DFT results

* Mg3 O6 Se1 (R-3): HSE06 hybrid DFT calculated band gap 4.6 eV
* BeSiP (R-3m): r2SCAN meta-GGA density 2.27 g/cm³, energy above competing phases 125 meV/atom, cohesive energy 4.13 eV/atom
* Be1 O2 Yb1 (P21/c): r2SCAN meta-GGA density 7.77 g/cm³, energy above competing phases 159 meV/atom, cohesive energy 5.79 eV/atom
* Ge1 Ni1 Sr1 (Pnma): r2SCAN meta-GGA shear modulus 28 GPa, Young's modulus 72 GPa
* Mg(ClO4)2·6H2O (Pmn21): r2SCAN+D3 volume 9 Å³ per atom
* ilmenite-type MnSnO3 (R-3): G0W0@HSE06 least direct gap within one spin by G0W0 from HSE06 3.47 eV, splitting of the conduction edge between the spins by G0W0 from HSE06 0.00 eV, band gap by G0W0 from HSE06 3.40 eV, splitting of the valence edge between the spins by G0W0 from HSE06 0.00 eV
* Cd1 K1 Sc1 Te3 (R3m): HSE06 hybrid DFT calculated least direct gap 2.21 eV, density 4.77 g/cm³, energy above competing phases 29 meV/atom
* Be1 Cu2 Os3 Sc3 (C2/m): r2SCAN meta-GGA net moment 0.0 μB per atom
* O1 Ti1 (P-62m): GGA-PBE shear modulus 132 GPa, Young's modulus 329 GPa
* Gd1 Na1 Se4 Si1 (Pnma), transition: Néel: r2SCAN fit to orders mean-field Néel temperature by the fit to orders 2 K, Curie-Weiss temperature by the fit to orders -3 K
* Cu2 Mg1 S2 (I-42d): HSE06 hybrid DFT net moment 0.0 μB per atom
* Ti3Be5 (P4/mmm): r2SCAN meta-GGA volume 12 Å³ per atom